compound & symmetry & case & theory & remark & result \\
\hline
the gas-phase dissociative ionization e⁻ + MgPh2 → MgPh + Ph⁺ + 2 e⁻ & - & - & B2GP-PLYP-D3(BJ)//ωB97X-D3(BJ) & not checked against measurements & 0 K thermochemical threshold energy 11.26 eV \\
reaction Si2H6* + Cl* -> SiH3SiH2* + HCl* on silicon-terminated CoSi2(111) precovered with 9.0 Cl/nm² & - & 1.12 nm² surface supercell & r2SCAN+rVV10//rev-vdW-DF2 & the same calculation in rev-vdW-DF2 missed its lab check on clean surfaces' barriers; the surface itself rearranges; the layer rearranges into a higher form than its reference, and a lower one may exist; the barrier may be too high, as the path starts above the reactants' lowest state; may include a further rebuilding of the surface & Ea relative to separately adsorbed reactants 2.22 eV \\
GaAlAs2 (P-4m2) with a substitutional C concentration of 3.4×10²⁰/cm³ (3.12% of Ga lattice sites) & - & ordered alloy, neutral dopants in a periodic supercell, undoped r2SCAN lattice parameters, without SOC & TASK on r2SCAN geometries & not checked against measurements & calculated Eg (undoped host) 1.992 eV \\
diamond (carbon) & - & As on a lattice site next to interstitial H, total magnetic moment 1 μB for q = +1 and 0 μB for q = 0, metastable configuration at q = 0 & DD-r2SCAN & the pair isn't bound at some charges & mass-weighted atomic displacement between the relaxed +1 and 0 charge states 0.50 amu^½ Å; maximum ionic displacement between the +1 and 0 charge states 0.16 Å \\
substitutional palladium on an tantalum site in a-Ta39Al14N47 & - & site average & RPBE on r2SCAN geometries & not checked against measurements; a learned potential made the glass; some hops don't start from their lowest state; sites were chosen for an easy hop of the host's atom & energy barrier for hopping into an adjacent Ta vacancy 0.61 eV \\
the reaction Al(C2H5)3Cl* + NiCl* → Al(C2H5)2Cl* + Ni(C2H5)Cl* on Al-terminated Ni2Al3(10-11) & - & - & optB88-vdW//rev-vdW-DF2 & the same calculation in rev-vdW-DF2 missed its lab check & Ea relative to separately adsorbed reactants 1.15 eV \\
O-terminated TiN(111) (1 ML of O on the sites of the next N layer, with H on one third of the O atoms) & - & Hf atom (in C11H24HfN3, which has no bond to the surface; bonded to 3 N and 5 C) of reacted HfCp(NMe2)3 (turned into C11H24HfN3 (with H from the slab, with no bond to the surface)), adsorption density 0.62 nm⁻² & RPBE ΔSCF on r2SCAN+rVV10 geometries & not checked against measurements; an idealized termination; other products may be lower; a charge-transfer final state, so the main line may lie higher; less sure for a transition metal in a compound & core-level Hf 4f7/2 binding-energy shift (relative to Hf bonded to 3 N and 5 C in gaseous HfCp(NMe2)3, after adding the adsorbate-free surface's work function) -0.42 eV \\
gaseous SiF3(hfac) & - & name: trifluoro(hexafluoroacetylacetonato)silane & binary-encounter-Bethe (BEB) theory on Hartree-Fock orbitals with an ωB97M-V threshold & this method missed its lab check & σ_max (total electron-impact ionization) 18.8 Å² \\
zircon-type ZrSiO4 & - & C atom occupying a Zr lattice site & DD-RSH-CAM & - & (-2/-3) defect level above the top of the valence band 6.68 eV; (-2/-3) defect level below the bottom of the conduction band 1.32 eV \\
rupture of the Si–N linkage upon H2PO4⁻ attack on SiH(OH)2–NHSiH3 (a molecular model of silicon nitride) in aqueous media & - & associative attack at 1 molar etchant, with 3 more water molecules included explicitly & LC-ωPBE-D3(BJ)/SMD//B3LYP-D4 & this method missed its lab check & G(reactant complex) − G(separated reactants) at 25 °C 1.2 kJ/mol; free energy of the Si–O bond-forming transition state TS1 relative to the isolated reactants at 25 °C 54.8 kJ/mol; G(adduct intermediate) − G(separated reactants) at 25 °C 3.7 kJ/mol; relative free energy of the product complex (PC) at 25 °C, with the sum of the isolated reactants set to zero -26.3 kJ/mol \\
InF3(01-12) & - & ligand transfer F* + AlCl(CH3)2 → CH3* + AlFCl(CH3), which hands CH3 to a top In atom (originally bonded to 6 F; already with 1 CH3 in place of as many F), 1.17 nm² cell & r2SCAN+rVV10 & - & ZPE(TS) − ZPE(adsorbed state) 0.01 eV; zero-point correction to the apparent activation barrier, measured from the separated reactants 0.03 eV; ΔZPE_ads (before reaction) 0.02 eV \\
InMe3 adsorbed on zinc-blende ZnS(110), with one H2S for each top Zn, a third of them split into SH and H & - & coverage 0.82 per nm², intact & rev-vdW-DF2//r2SCAN+rVV10 & not checked against measurements & binding energy to the surface (negative if bound) -0.73 eV \\
amorphous In-Ga oxide (In:Ga = 1:5) & - & O atom (bonded to 2 In and 1 Ga; 3.66 Å from the defect) at interstitial H (charge -1; as a hydroxyl; nearest metals Ga at 2.3 Å, Ga at 2.6 Å, In at 2.7 Å, Ga at 2.8 Å and Ga at 3.1 Å) & r2SCAN & not checked against measurements; a learned potential made the glass; metals trap two of the electrons, and in HSE06 such forms are almost never as stable as charge +1; without the cell's charged background, about 0.2 eV higher per unit of positive charge; with the core hole its sign may differ & initial-state ΔBE(O 1s) vs. the O mean in the defect-free film -0.51 eV; defect-induced initial-state shift in the O 1s binding energy of the same atom 0.14 eV \\
germanium (Ge) & Fd-3m, #227 & decohesion between adjacent (100) planes, cleaved between atomic layers spaced 1.42 Å apart & r2SCAN & - & traction at a rigid opening displacement of 0.15 Å 9.81 GPa; traction at a rigid opening displacement of 0.3 Å 17.6 GPa; traction at a rigid opening displacement of 0.45 Å 23.0 GPa; traction at a rigid opening displacement of 0.6 Å 24.3 GPa; traction at a rigid opening displacement of 0.8 Å 22.8 GPa; traction at a rigid opening displacement of 1.05 Å 18.2 GPa \\
rhodium silicide (RhSi) & Pnma, #62 & interstitial I (I_{i}) diffusion, in its equilibrium configuration I kicks out a host Si atom and occupies its site & RPBE on rescaled r2SCAN geometries & not checked against measurements; the lowest interstitial has a host atom off its site, which may take a high barrier to reach; the small cell strains the interstitial, raising its energy; the small cell strains the saddle, raising its energy; a lower path may have been missed & migration energy Em along [010] excluding zero-point energy 2.54 eV; activation energy for migration parallel to [010] including r2SCAN zero-point energy 2.52 eV \\
CH3 adsorbed on Si-terminated NbSi2(10-12) precovered with 9.1 Cl per nm² & - & 1.53 nm² cell & optB88-vdW//rev-vdW-DF2 & the same calculation in rev-vdW-DF2 missed its lab check on clean surfaces; the surface itself rearranges; the layer rearranges into a higher form than its reference, and a lower one may exist; the layer has a lower arrangement that the search missed; the search may have missed a lower arrangement of the layer; may include a further rebuilding of the surface & ΔE_ads (negative for stable adsorption) -2.12 eV; change in adsorption energy relative to the clean surface (positive = weaker binding) 0.36 eV \\
hydroxylated monoclinic HfO2(-111), with 2.3 terminal OH and 2.3 bridging OH per nm² & - & band of the bend of OH bonded to Hf (one mode per cell) at the reacting site before the step O-H* + Si(nPr)Cl3 → O-Si(nPr)Cl2* + HCl, 1.3 nm² cell & PBEsol & not checked against measurements & IIR per cell (E ⊥ surface) 16 km/mol \\
the gas-phase ligand exchange SnHCl + SiH4 → SnH2 + SiH3Cl & - & - & ωB97M-V//ωB97X-D3(BJ) & - & κ_Eck at 100 °C for the highest-lying TS 1.1; κ_Eck at 200 °C for the highest-lying TS 1.1; κ_Eck at 300 °C for the highest-lying TS 1; κ_Eck at 400 °C for the highest-lying TS 1 \\
reactant complex of the gas-phase reaction MoO2(acac)2 + SiH(NH2)3 → MoH(O)2(acac) + Si(NH2)3(OC(CH3)(CHC(O)(CH3))) & - & singlet; second reactant: a molecular model of a hydride on nitride; surface modeled: silicon nitride; acac: acetylacetonate & PBE0-D3(BJ)//ωB97X-D3(BJ) & not checked against measurements & H − H(separated reactants) at 298 K -32.5 kJ/mol \\
zinc-blende Si0.5Ge0.5 & - & C atom occupying a Si lattice site next to a vacant Ge site, ordered compound, not a random alloy, M_tot(q = -1) = 1 μB, M_tot(q = -2) = 0 μB & DD-r2SCAN & the same atoms are lower as another defect; such values missed their lab check & full width at half maximum of the emission band at 0 K for hole capture at charge -2 0.15 eV \\
gaseous AgC5F6HN2 in the saturated vapor over solid Ag3(C5HF6N2)3 (C5HF6N2 has SMILES FC(F)(F)c1cc(C(F)(F)F)[n-]n1) & - & ordered representation of a disordered molecular crystal, in space group P-1, primitive cell containing 2 formula units & rev-vdW-DF2 & this method missed its lab check on differences between like compounds; melting and decomposition are ignored; this method overstates metal-organics' vapor pressures, on average over tenfold; a very soft mode may overstate the entropy and pressure; this functional's sublimation energies depend on the pseudopotentials & mole fraction at the temperature giving a vapor pressure of 1 Torr 6.7e-16 \\
transition state 2 of the aqueous-phase Al(OH)F(H2O)-OAl(OH)2(H2O) + HCl reaction (Al–O scission, cluster model of Al2O3) & - & 3 further explicit waters, etchant at 1 mol/L, its parts already together, a path on which the metal first binds the new group; at this point: Al-O breaks & B3LYP-D4/C-PCM & - & magnitude of the imaginary wavenumber 56 cm^-1 \\
wet-chemical Si-H bond oxidation by aqueous H2O2 in a Si(SiH3)3-H cluster representing silicon & - & [etchant] = 1 mol/L, no additional explicit waters, single-step oxidation & ωB97M-V/SMD//B3LYP-D4 & this method missed its lab check & G(reactant complex) − G(separated reactants) at 25 °C 24.9 kJ/mol; relative free energy of the product complex (PC) at 25 °C, with the sum of the isolated reactants set to zero -386.2 kJ/mol \\
O-deficient site (V_O) with added F close to the a-La2O3/a-SiO2 interface & - & 0.3 Å deep in a-SiO2, measured from interface 1 & TASK & one site in one model; a metastable level in HSE06; includes a wider rearrangement of the stack; its depth differs with its charge; the same calculation in HSE06 missed its lab check & defect level (0/-1) above EV of a-La2O3 2.64 eV \\
wurtzite ZnO with Ga on 4.17% of the cation sites and compensating vacancies on 2.08% of the cation sites & - & stress-free, one quasi-random Zn45Ga2O48 cell, uniform polarization reversal through the layered hexagonal structure & r2SCAN & - & spontaneous polarisation along c, taken as half the switched charge 84.4 μC/cm² \\
alpha-quartz germanium dioxide & P3121, #152 & Y atom occupying a Ge lattice site, charge +1, spin 1, about C1 symmetry, nucleus: Y with 7 O at 2.01 to 2.87 Å, part of the defect, 3.27 Å from the atom with the most spin & HSE06 & a lower, rearranged state exists; the ground state is unsure; the isotropic part lacks core polarization & isotropic part of the ⁸⁹Y hyperfine tensor 2.79 MHz; axial component b of the ⁸⁹Y hyperfine tensor (where A∥ = a + 2b) 0.06 MHz \\
bixbyite In2O3 & Ia-3 & Mg on In's site next to Ti on In's site, charge 0, on the In site with 6 O at 2.18 Å and the In site with 6 O at 2.13 to 2.23 Å & r2SCAN & such values missed their lab check & initial-state chemical shift of the oxygen 1s binding energy for one atom 1.3 Å from the centre of the defect, referenced to the perfect lattice -0.29 eV; initial-state chemical shift of the oxygen 1s binding energy for one atom 1.4 Å from the centre of the defect, referenced to the perfect lattice 0.01 eV; initial-state chemical shift of the oxygen 1s binding energy for one atom 2.5 Å from the centre of the defect, referenced to the perfect lattice -0.39 eV; initial-state chemical shift of the oxygen 1s binding energy for one atom 2.7 Å from the centre of the defect, referenced to the perfect lattice 0.19 eV; O 1s binding energy shift from the defect-free crystal in the initial-state approximation, for one atom 2.8 Å from the defect centre (lower value of 2 site types at this distance) -0.43 eV; initial-state chemical shift of the oxygen 1s binding energy, referenced to the perfect lattice, for the atom with the higher value of 2 distinct kinds lying 2.8 Å from the centre of the defect -0.02 eV \\
antipolar orthorhombic (Pbca) HfO2 with In on 6.25% of the cation sites and compensating vacancies on 1.56% of the O sites & - & clamped to the polar phase's (001) plane at +2% biaxial strain, in its own lowest orientation, one quasi-random Hf30In2O63 cell & HSE06 on r2SCAN+rVV10 geometries & not checked against measurements & HOMO energy relative to the polar Pca2_1 film, anion-aligned -0.04 eV; ΔE_CBM vs polar Pca21 film (anion alignment) 0.12 eV \\
the aqueous conversion of [Si(C3H2O4)2(OH)2]²⁻ (octahedral, singlet, ligand bound by 4 carboxyl O) to [Si(C3H2O4)2(OH)2]²⁻ (trigonal bipyramidal, singlet, ligand bound by 3 carboxyl O) & - & ligand, in any protonation state: malonate & ωB97M-V/SMD//B3LYP-D4 with no outer waters & not checked against measurements & standard free energy change ΔG° at 25 °C 10.5 kJ/mol \\
reaction Si2H6* → 2 SiH3* on Co/Si-terminated CoSi(100) precovered with 1.9 (Cp) per nm² & - & 1.56 nm² surface supercell & harmonic transition-state theory on rev-vdW-DF2 & this method missed its lab check on clean surfaces' barriers & log10 of the reverse rate constant in s⁻¹ at 300 °C, per site at unit coverages 5.0; log10 of the reactive sticking coefficient at 300 °C, neglecting site blocking by the layer 0.0 \\
amorphous mixed oxide of indium, gallium and zinc in the atomic proportions 2:3:1 & - & Ga atom (bonded to 5 O; 3.10 Å from the defect) at an O vacancy holding two H (charge +2; as one H on metal and a hydroxyl; the missing O was bonded to 1 In and 2 Ga; nearest metals Ga at 1.9 Å, In at 1.9 Å, Ga at 3.1 Å, Ga at 3.2 Å and Ga at 3.6 Å) & HSE06 on r2SCAN geometries & such values missed their lab check; a learned potential made the glass; includes a lasting rearrangement of the glass & ⁷¹Ga quadrupole coupling C_Q (eQV_zz/h) 15.3 MHz \\
a shorted capacitor of polar (Pca21) HfO2 (111) between Ru(0001) electrodes & - & 10 cation planes thick, hcp Ru strained to fit the film, abrupt single-domain model, polarization counted from cubic fluorite & RPBE on r2SCAN+rVV10 geometries & not checked against measurements & electric field across the film thickness (negative when opposing the polarisation) 1.0 MV/cm \\